Calculated properties

formula, space group, method, result
lithium copper iron oxide (LiCuFeO4), "Imma, orthorhombic", r2SCAN+U, mean Bader atomic volume of lithium 3.2 Å³; mean Bader atomic volume of copper 8.8 Å³; mean Bader atomic volume of iron 6.9 Å³; mean Bader atomic volume of oxygen 13.3 Å³
CeCl2F, "C2/c, monoclinic", r2SCAN+U, mean Bader atomic volume of cerium 18.7 Å³; mean Bader atomic volume of chlorine 29.3 Å³; mean Bader atomic volume of fluorine 15.8 Å³
NbBr2F2, "Immm, orthorhombic", r2SCAN+rVV10, mean Bader atomic volume of niobium 11.8 Å³; mean Bader atomic volume of bromine 31.4 Å³; mean Bader atomic volume of fluorine 15.8 Å³
ScPd4Ga3, R-3m, r2SCAN meta-GGA, mean Bader atomic volume of scandium 10.0 Å³; mean Bader atomic volume of palladium 18.2 Å³; mean Bader atomic volume of gallium 13.1 Å³
Sr2Pd2Bi3 intermetallic, "Cmcm, orthorhombic", r2SCAN+rVV10, mean Bader atomic volume of strontium 20.0 Å³; mean Bader atomic volume of palladium 21.9 Å³; mean Bader atomic volume of bismuth 36.2 Å³
silver tungsten chloride (AgWCl6), "P-1, triclinic", r2SCAN+U+rVV10, mean Bader atomic volume of silver 18.8 Å³; mean Bader atomic volume of tungsten 11.7 Å³; mean Bader atomic volume of chlorine 26.4 Å³
Ca2Ag3ZnAl4 intermetallic, "P-4m2, tetragonal", r2SCAN meta-GGA, mean Bader atomic volume of calcium 14.8 Å³; mean Bader atomic volume of silver 31.0 Å³; mean Bader atomic volume of zinc 22.2 Å³; mean Bader atomic volume of aluminum 14.7 Å³
scandium zirconium phosphide (ScZr4P5), "I4/mmm, tetragonal", r2SCAN meta-GGA, mean Bader atomic volume of scandium 10.5 Å³; mean Bader atomic volume of zirconium 13.5 Å³; mean Bader atomic volume of phosphorus 24.1 Å³
HfZr2Rh5 intermetallic, "Pbam, orthorhombic", r2SCAN meta-GGA, mean Bader atomic volume of hafnium 12.4 Å³; mean Bader atomic volume of zirconium 12.5 Å³; mean Bader atomic volume of rhodium 18.6 Å³
Ti6Co2Rh intermetallic, "Immm, orthorhombic", r2SCAN meta-GGA, mean Bader atomic volume of titanium 12.2 Å³; mean Bader atomic volume of cobalt 18.0 Å³; mean Bader atomic volume of rhodium 26.4 Å³
zirconium antimonide (Zr3Sb), "I-4, tetragonal", r2SCAN meta-GGA, mean Bader atomic volume of zirconium 20.5 Å³; mean Bader atomic volume of antimony 31.3 Å³
Y3Cu2Au, P-3m1, r2SCAN meta-GGA, mean Bader atomic volume of yttrium 16.3 Å³; mean Bader atomic volume of copper 24.5 Å³; mean Bader atomic volume of gold 31.8 Å³
BaLa2Ru intermetallic, "Pmmn, orthorhombic", r2SCAN meta-GGA, mean Bader atomic volume of barium 50.3 Å³; mean Bader atomic volume of lanthanum 35.6 Å³; mean Bader atomic volume of ruthenium 33.7 Å³
Sr4BiI5, C2/m, r2SCAN+rVV10, mean Bader atomic volume of strontium 21.1 Å³; mean Bader atomic volume of bismuth 58.2 Å³; mean Bader atomic volume of iodine 57.5 Å³
thallium mercury sulfide (Tl8HgS4), "R-3m, rhombohedral", r2SCAN+rVV10, mean Bader atomic volume of thallium 34.1 Å³; mean Bader atomic volume of mercury 29.6 Å³; mean Bader atomic volume of sulfur 27.2 Å³
Pt7Ga2Sn intermetallic, "I4/mmm, tetragonal", r2SCAN meta-GGA, mean Bader atomic volume of platinum 18.7 Å³; mean Bader atomic volume of gallium 9.7 Å³; mean Bader atomic volume of tin 13.5 Å³
fluckite (CaMn(HAsO4)2·2H2O), -, r2SCAN+U+rVV10, mean Bader atomic volume of calcium 12.1 Å³; mean Bader atomic volume of manganese 10.2 Å³; mean Bader atomic volume of hydrogen 1.8 Å³; mean Bader atomic volume of arsenic 7.7 Å³; mean Bader atomic volume of oxygen 16.6 Å³
FePd3Sb8, R-3, r2SCAN meta-GGA, mean Bader atomic volume of iron 14.2 Å³; mean Bader atomic volume of palladium 19.8 Å³; mean Bader atomic volume of antimony 25.1 Å³
yttrium gallium telluride (YGaTe2), "R-3m, rhombohedral", r2SCAN+rVV10, mean Bader atomic volume of yttrium 16.6 Å³; mean Bader atomic volume of gallium 22.5 Å³; mean Bader atomic volume of tellurium 41.7 Å³
YMg2Ir, Pnma, r2SCAN meta-GGA, mean Bader atomic volume of yttrium 18.2 Å³; mean Bader atomic volume of magnesium 9.1 Å³; mean Bader atomic volume of iridium 48.9 Å³
rubidium barium cadmium arsenide (Rb2BaCdAs2), "Pmc2_1, orthorhombic", r2SCAN+rVV10, mean Bader atomic volume of rubidium 28.5 Å³; mean Bader atomic volume of barium 28.3 Å³; mean Bader atomic volume of cadmium 25.3 Å³; mean Bader atomic volume of arsenic 40.1 Å³
ScNiPdSn, F-43m, r2SCAN meta-GGA, mean Bader atomic volume of scandium 10.4 Å³; mean Bader atomic volume of nickel 15.7 Å³; mean Bader atomic volume of palladium 19.6 Å³; mean Bader atomic volume of tin 19.6 Å³
Hf6PtAs2, P-62m, r2SCAN meta-GGA, mean Bader atomic volume of hafnium 16.8 Å³; mean Bader atomic volume of platinum 25.6 Å³; mean Bader atomic volume of arsenic 24.4 Å³
Ta5Ga2Al intermetallic, "I4/mcm, tetragonal", r2SCAN meta-GGA, mean Bader atomic volume of tantalum 17.2 Å³; mean Bader atomic volume of gallium 17.1 Å³; mean Bader atomic volume of aluminum 12.1 Å³
Zr3CoIr intermetallic, "C2/m, monoclinic", r2SCAN meta-GGA, mean Bader atomic volume of zirconium 16.0 Å³; mean Bader atomic volume of cobalt 20.4 Å³; mean Bader atomic volume of iridium 25.7 Å³
NaGaF4, Pbcn, r2SCAN meta-GGA, mean Bader atomic volume of sodium 8.3 Å³; mean Bader atomic volume of gallium 6.5 Å³; mean Bader atomic volume of fluorine 14.6 Å³
δ-Ti3Hg, -, r2SCAN meta-GGA, mean Bader atomic volume of titanium 14.3 Å³; mean Bader atomic volume of mercury 29.0 Å³
MnFe3 intermetallic, "P6_3/mmc, hexagonal", r2SCAN meta-GGA, mean Bader atomic volume of manganese 11.3 Å³; mean Bader atomic volume of iron 12.2 Å³
KCdGeP2, "P-1, triclinic", r2SCAN+rVV10, mean Bader atomic volume of potassium 21.6 Å³; mean Bader atomic volume of cadmium 21.0 Å³; mean Bader atomic volume of germanium 17.0 Å³; mean Bader atomic volume of phosphorus 31.0 Å³
Ni2Pd8Ag intermetallic, "C2/m, monoclinic", r2SCAN meta-GGA, mean Bader atomic volume of nickel 11.0 Å³; mean Bader atomic volume of palladium 15.4 Å³; mean Bader atomic volume of silver 14.9 Å³
potassium copper neptunium sulfide (K2Cu2NpS4), "C2/m, monoclinic", r2SCAN meta-GGA, mean Bader atomic volume of potassium 21.0 Å³; mean Bader atomic volume of copper 13.1 Å³; mean Bader atomic volume of neptunium 18.8 Å³; mean Bader atomic volume of sulfur 28.4 Å³
magnesioferrite (magnesium ferrite), -, r2SCAN+U, mean Bader atomic volume of magnesium 5.3 Å³; mean Bader atomic volume of iron 7.5 Å³; mean Bader atomic volume of oxygen 13.9 Å³